* hydroxyl-terminated α-Al$_{2}$O$_{3}$(0001) at a bridging OH coverage of 15.3 nm⁻², O atom (bonded to C and Nb; accepting 2 H bonds from O; one of 5 alike) of intact adsorbed Nb(OEt)5, coverage 0.73 per nm²: PBEsol ΔSCF on r2SCAN+rVV10 geometries (remark: its lab check passed, but had no case like this) O 1s binding energy (referenced to the vacuum level of the adsorbate-free surface, calibrated to one measured line) 535.77 eV, O 1s CLS relative to the substrate component 1.43 eV
* ZrSiO4 (I41/amd), vacancy of Si, net spin 1 μB at charge -1 and 0 μB at charge -2, in a metastable form at charge -1: DD-r2SCAN (remark: one charge is never the lowest (negative U)) (2-/-) double acceptor level above the valence band 3.62 eV, (2-/-) double acceptor level below the conduction band 4.06 eV
* beta-Ga$_{2}$O$_{3}$ (C2/m, No. 12), complex formed by Ti at the Ga position and an O monovacancy, on the Ga site with 6 O neighbours at a mean 2.00 Å and the O site with 4 Ga neighbours at a mean 2.01 Å, net spin 1 μB at charge +2 and 0 μB at charge +1, in a metastable form at charge +1: DFT-r2SCAN (remark: one charge is never the lowest (negative U); it has rearranged away from the named sites; the pair isn't bound at some charges; one vibration describes it poorly; the host also self-traps holes; such barriers missed their lab check, and real ones can be far lower) classical hole-capture energy barrier from the crossing of the configuration-coordinate curves, initial charge +1 0.08 eV
* 3C-SiC, Mg at the Si position, net spin 3 μB at charge +1 and 2 μB at charge 0: DD-r2SCAN + one-dimensional multiphonon theory with HSE06 coupling (remark: from an extrapolated curve; other routes probably dominate; such values missed their lab check badly, and real capture can be far faster) electron capture cross-section σ$_{n}$ at 300 K via direct multiphonon emission, defect charge q = +1 before capture 2.2e-24 cm²